{"formula": "metamunirite (NaO₃V)", "xc": "r2SCAN+U", "density [g/cm³]": 2.82, "energy above competing phases [meV/atom]": 60, "experiment": "density = 2.92 g/cm³ (β, metamunirite, calculated from unit cell, X-ray)"}
{"formula": "orthorhombic Ag₃Sn", "sg": "No. 38", "xc": "DFT (r2SCAN)", "density [g/cm³]": 9.67, "energy above competing phases [meV/atom]": 41, "cohesive energy [eV/atom]": 2.93, "states at Fermi level [per eV per atom]": 0.25, "experiment": "Ag3Sn (Cu3Ti type (oP8), Pmmn): density = 9.93 g/cm³"}
{"formula": "Pb3BiIr4O14", "sg": "Pmma", "xc": "DFT (r2SCAN)", "density [g/cm³]": 11.10, "energy above competing phases [meV/atom]": 1, "cohesive energy [eV/atom]": 4.69, "states at Fermi level [per eV per atom]": 0.27}
{"formula": "orthorhombic Au₂Ir₃Mn₂V", "sg": "No. 51", "xc": "DFT (r2SCAN)", "density [g/cm³]": 15.76, "energy above competing phases [meV/atom]": 54, "cohesive energy [eV/atom]": 5.31, "states at Fermi level [per eV per atom]": 0.40}
{"formula": "rhombohedral C₂TiW₂", "sg": "No. 166", "xc": "DFT (r2SCAN)", "density [g/cm³]": 12.75, "energy above competing phases [meV/atom]": 37, "cohesive energy [eV/atom]": 7.62, "states at Fermi level [per eV per atom]": 0.48}
{"formula": "cubic Rb₃Se₄V", "sg": "No. 217", "xc": "DFT (r2SCAN)", "density [g/cm³]": 3.69, "energy above competing phases [meV/atom]": 63, "cohesive energy [eV/atom]": 3.35}
{"formula": "orthorhombic O₇Si₄Te", "sg": "No. 36", "xc": "DFT (r2SCAN)", "density [g/cm³]": 2.12, "energy above competing phases [meV/atom]": 54, "cohesive energy [eV/atom]": 6.01}
{"formula": "cubic Ru₇Si₆Tb₄", "sg": "No. 229", "xc": "DFT (r2SCAN)", "density [g/cm³]": 8.96, "energy above competing phases [meV/atom]": 166, "states at Fermi level [per eV per atom]": 0.51}
{"formula": "tetragonal As₄V₅", "sg": "No. 87", "xc": "DFT (r2SCAN)", "density [g/cm³]": 6.62, "energy above competing phases [meV/atom]": 39, "cohesive energy [eV/atom]": 4.46, "states at Fermi level [per eV per atom]": 0.50}
{"formula": "half-Heusler FeSbTi", "xc": "DFT (r2SCAN)", "density [g/cm³]": 6.94, "energy above competing phases [meV/atom]": 22, "cohesive energy [eV/atom]": 4.32, "states at Fermi level [per eV per atom]": 0.40}
{"formula": "hexagonal BaCuPd", "sg": "No. 194", "xc": "r2SCAN+rVV10", "density [g/cm³]": 6.93, "cohesive energy [eV/atom]": 3.90, "states at Fermi level [per eV per atom]": 0.367}
{"formula": "monoclinic Al₂LaO₆Y", "sg": "No. 11", "xc": "DFT (r2SCAN)", "density [g/cm³]": 5.93, "energy above competing phases [meV/atom]": 28, "cohesive energy [eV/atom]": 6.83}
{"formula": "trigonal BaN₂Ti", "sg": "No. 152", "xc": "DFT (r2SCAN)", "density [g/cm³]": 4.95, "energy above competing phases [meV/atom]": 46, "cohesive energy [eV/atom]": 5.55}
{"formula": "rhombohedral Ca₄O₁₂Sn₃Ti", "sg": "No. 148", "xc": "DFT (r2SCAN)", "density [g/cm³]": 4.81, "energy above competing phases [meV/atom]": 36, "cohesive energy [eV/atom]": 5.54}
{"formula": "trigonal Al₇C₈Nb₁₅SiV", "sg": "No. 156", "xc": "DFT (r2SCAN)", "density [g/cm³]": 6.39, "energy above competing phases [meV/atom]": 34, "cohesive energy [eV/atom]": 6.58, "states at Fermi level [per eV per atom]": 0.38}
{"formula": "Pt4Ga2AlGe", "sg": "Pmn21", "xc": "OFR2", "density [g/cm³]": 13.21, "states at Fermi level [per eV per atom]": 0.29}